Simulation summary

1. Rb2TeS2 [Cmc21], +3% biaxial strain in the (001) plane: PBEsol (remark: doubtful) static dielectric constant 12
2. Hg3PbSe4 [P-43m, #215]: GAM (remark: doubtful) static dielectric constant 22
3. BaSe2S [P-421m, #113]: PBEsol (remark: doubtful) static dielectric constant 14
4. Ba4SeTe3 [Pmmm], -1.6% biaxial strain in the (001) plane: PBEsol static dielectric constant 14
5. BeO2 [Pa-3], +2% biaxial strain in the (001) plane: r2SCAN static dielectric constant 21
6. MgCd4Te5 [I-4m2]: PBEsol (remark: doubtful) static dielectric constant 11
7. rhombohedral ScCuO2, under uniaxial strain of -2.4% in the [1-100] direction: PBEsol static dielectric constant 13
8. CsKScBiTe4 [P2/m, #10]: PBEsol static dielectric constant 21
9. Al3As2Sb [I-4m2, #119]: PBEsol (remark: doubtful) static dielectric constant 12
10. antiperovskite K3OI: PBEsol (remark: doubtful) static dielectric constant 9
11. HfTiRuPtSb2 [Cc, #9]: PBEsol (remark: doubtful) static dielectric constant 26
12. BaCa2SeO6 [R-3, #148], ε_biax = -2% in the (0001) plane: r2SCAN static dielectric constant 13
13. GaAsS4 [I-4, #82], pressurized to 3 GPa: PBEsol static dielectric constant 12
14. R-diniobium pentoxide [C2/m, #12], +3.6% [010]/[001] shear strain: PBEsol static dielectric constant 25 [lab value: unstrained Nb2O5 (amorphous): static permittivity = 41.4 (ac value)]
15. Mg3ZnTe4 [P-43m, #215], ε_biax = +4.5% in the (111) plane: r2SCAN static dielectric constant 9
16. KBe2BO3F2 [R32, #155]: r2SCAN+D3(BJ) static dielectric constant 5